First-principles data

According to r²SCAN on r²SCAN+rVV10 geometries, a t-HfO2 (101) slab in vacuum (P42/nmc, 3 cation layers) (top and bottom surfaces each with 4 H2O added per 45 Å², Miller indices of the 3.6 × 3.6 × 5.2 Å cell) (remark: the same calculation in r2SCAN+rVV10 missed its lab check; the bare film is only metastable; it may have no barrier to the lower form; only metastable) has a total-energy change on adsorption per H2O added to the pristine slab (negative if stabilizing) of -1.139 eV.